DFT results

| formula | space group | system | functional | density of states within about 0.2 eV of the Fermi level [states/eV per atom] | mean Fermi velocity [10⁵ m/s] |
|---|---|---|---|---|---|
| LaScSe2 | R3m, No. 160 | at the lattice parameters of YScSe2 | HISS | 0.223 | 3.805 |